Within DFT (PBEsol), palladium at the molybdenum position in rhombohedral MoB₂ (12.5% Pd) is found to have a density of states within about 0.4 eV of the Fermi level of 0.364 states/eV per atom.
Ni2AuZn in Pmmn was studied in DFT (PBEsol), where its density of states within about 0.2 eV of the Fermi level equals 0.879 states/eV per atom, its shear modulus (Hill average) equals 48.46 GPa, its Young's modulus (Hill average) equals 133.7 GPa, its Poisson's ratio (Hill average) equals 0.379, its longitudinal speed of sound in a polycrystal equals 4.467 km/s and its transverse speed of sound in a polycrystal equals 1.972 km/s.
Within r2SCAN meta-GGA, the (010) face of NbTa₂AsP₂ in Amm2 (14.9 Å film) is found to have a density of states within about 0.2 eV of the Fermi level of 0.285 states/eV per atom.
Within r²SCAN+D3(BJ)-ATM, BiNO₄ in Aem2 is found to have a formation energy of -0.7 eV per atom.